Calculated properties

Formula, Symmetry, Method, Result
Ba5 Bi5 Sn2, C2/m, r²SCAN+rVV10, barycentre of the filled part of the Bi 6s band referenced to the Fermi energy -10.76 eV; occupation n_6p per Bi atom 4.2; barycentre of the filled part of the Bi 6p band referenced to the Fermi energy -2.07 eV
NH4FeBP2O8(OH), P21/c, r²SCAN+U shifted to the HSE06 gap, RI at 589 nm (along b) 1.64; 589 nm refractive index along an indicatrix axis inclined at 4° to a 1.66; index of refraction at 589 nm almost perpendicular to the ab-plane 1.68
CaH4C4O6 (calcium tartrate), C2221, DFT (r2SCAN), ΔE(VB1–VB2) 0.00 eV
Au1 Cu1 F6 Zn1, C2/c, DFT (r2SCAN), second-order elastic constant C11 79.0 GPa; second-order elastic constant C12 61.9 GPa; second-order elastic constant C13 49.6 GPa; second-order elastic constant C22 162 GPa; second-order elastic constant C23 71.7 GPa; second-order elastic constant C33 71.3 GPa